First-principles data

When Li on Zn's site next to a vacancy of In in InGaZnO4 in P2/m (with its cations ordered, on the In site with 6 O neighbours at a mean 2.19 Å, net spin 3 μB at charge +1 and 2 μB at charge 0) is calculated with HISS (remark: the same atoms are lower as another defect; such values missed their lab check), the ΔE$_{rel}$ at q = +1, initial geometry q = 0 is 1.21 eV, the Huang-Rhys parameter for charge state +1, from the relaxed geometry of charge state 0 is 36, the effective phonon energy at charge +1, +1/0 configuration coordinate is 30 meV, the ΔE$_{rel}$ at q = 0, initial geometry q = +1 is 1.52 eV, the Huang-Rhys parameter for charge state 0, from the relaxed geometry of charge state +1 is 42 and the effective phonon energy at charge 0, +1/0 configuration coordinate is 33 meV.
We ran HISS on the N$_{C}$-H$_{i}$ associate in 4H-SiC (k configuration on the C sublattice, M(q = +2) = 0 μ_B, M(q = +1) = 1 μ_B) (remark: it has rearranged away from the named sites; one charge is never the lowest (negative U); the pair isn't bound at some charges; from an extrapolated curve; such values missed their lab check) and found that its ΔE$_{rel}$ at q = +1, initial geometry q = +2 is 1.64 eV.